r2SCAN predicts that SrHf2N3 (Immm, no. 71) has a minimum plasma energy over polarizations of 4.66 eV, an Ep,mid/Ep,max of the three principal plasma energies of 1, a total solar absorptance of a smooth, flat surface of 48 %, a luminous transmittance in daylight (10 nm film) of 91 %, a LSPR quality factor −ε′/ε″ (λ = 633 nm) of 0.03 and a R(633 nm) of 20 %. r²SCAN, for the best-conducting or the mean polarisation gives CaLaO2 (I41/amd) a lowest plasmon resonance energy (max-conductivity or avg. polarization) of 2.37 eV. r2SCAN gives Fe4AlSi3 (P4/mmm, no. 123) a crystal density of 6.69 g/cm³, an E_hull (compound itself excluded from the hull) of 1 meV per atom, an energy of cohesion of 4.83 eV/atom and a N(EF) of 0.26 per eV per atom. r2SCAN gives Se2S (P2_1/c, no. 14) an enthalpy of formation of 0.04 eV/atom. a thermal average over PBEsol's bands (fitted to HSE06's) gives Zn2VN3 (Cmc2_1, no. 36) an n-type conductivity effective mass from HSE06 bands of 0.822 m₀. r2SCAN gives Ti3Nb2C3N2 (R-3m) a r2SCAN resistivity of a square wire of width 8 nm at 300 K of 33.3 uOhm cm. r²SCAN+rVV10 predicts that Zn3Ge2Te5 (R3m, no. 160) has an atomic volume of 27.9 Å³/atom. r²SCAN+rVV10 gives Be4GeTe5 (P3m1, no. 156) (temperature: 300) a r2SCAN Boltzmann-transport lattice thermal conductivity κl along the best-conducting direction at 300 K of 17.25 W/(m·K), an average LTC at 300 K excluding isotope scattering, from r2SCAN Boltzmann transport calculations of 15.17 W/(m·K), a Γ_4ph/Γ_total of heat-carrying phonons at 300 K (r2SCAN, BTE) of 12.0 %, a cutoff MFP giving half of the total lattice thermal conductivity at 300 K by the BTE with the r2SCAN meta-GGA of 51.4 nm, a lattice thermal conductivity along the a axis at 300 K from the Boltzmann transport equation with r2SCAN of 17.25 W/(m·K) and a b-axis lattice thermal conductivity at 300 K from the Boltzmann transport equation with r2SCAN of 17.25 W/(m·K). r2SCAN predicts that Ge3SiS8 (C2, no. 5) has an optical permittivity ε_opt of 4.78. strained cells' stresses (r²SCAN) predicts that AgCu2TaTe4 (P-42m) (temperature: 600, bands: hse06, carriers: electrons, doping: 19) has a longitudinal modulus CL as entered in AMSET of 52 GPa. an independent-particle absorption spectrum (r²SCAN, shifted to HSE06's gap) predicts that Y5Si3N9 (Cmce, no. 64) has a theoretical offset of the absorption edge above Eg of 0.46 eV, a birefringence at 589 nm of 0.079 and a RI at 589 nm of 2.52. r2SCAN predicts that a (112)-oriented LiPd2Ga surface (P4/mmm, no. 123) has a γ_surf of 1.35 J/m2. Ziman's formula (on r²SCAN's electron-phonon coupling, with PBEsol's spin-orbit correction) gives Ac2MgIn (Fm-3m, no. 225) (spin-orbit: if heavy) a relative increase in electron-phonon resistivity with temperature at 300 K in r²SCAN (spin-orbit correction included, if any) of 0.342 % per K. r²SCAN+rVV10 gives Ac2SnO (P4/nmm, no. 129) an atomic volume of 29.4 Å³/atom. r2SCAN predicts that HgCdI4 (P-1) has an enthalpy of formation of -0.53 eV/atom. r2SCAN gives GaZr2SbO8 (Immm, no. 71) a net magnetization of 0.00 Bohr magnetons per atom. r2SCAN gives RaPtH3 (C2/c, no. 15) an electronic contribution to the dielectric constant from r2SCAN of 6.29. HSE06 predicts that SnNb2O6 (Pbcn) has a theoretical minimum direct band gap of 3.07 eV and a theoretical band gap including spin-orbit coupling of 3.05 eV. In experiments on SnNb2O6 (C2/c), the optical gap is 2.3 eV (powder, diffuse reflectance). r2SCAN predicts that Ra2Pd2Au (Cmcm) has a B0 of 42 GPa. r2SCAN predicts that TiW3N4 (Pm-3m, no. 221) has an enthalpy of formation of -0.28 eV/atom. r2SCAN gives LiAu5Si (P4/mmm, no. 123) an atomic volume of 17.0 Å³/atom. r2SCAN gives TiW7C (P4/mmm) an atomic volume of 14.9 Å³/atom. r²SCAN+rVV10 gives SrBeI4 (Pnna) a crystal density of 4.68 g/cm³, an E_hull (compound itself excluded from the hull) of 10 meV per atom and an energy of cohesion of 3.21 eV/atom. r2SCAN gives CaZn2In2 (I4/mmm) an atomic volume of 22.3 Å³/atom.